First-principles data

harmonic transition-state theory on RPBE//rev-vdW-DF2 predicts that the reaction Ru(PhEt)(chd)* → Ru(PhEt)* + chd* on Ru(0001) precovered with 1.3 PhEt per nm² (1.59 nm² cell, PhEt: ethylbenzene, chd: 1,3-cyclohexadiene) (remark: the path may rise further; only an estimate, as no saddle converged; may be too fast, as any rise to the separated fragments isn't counted; the reactant is unbound in this method, so this means little) has a log10(k_1/s⁻¹), forward step, T = 200 °C of -0.3, a log10(k_1/s⁻¹), forward step, T = 300 °C of 1.9 and a log10(k_1/s⁻¹), forward step, T = 400 °C of 3.4.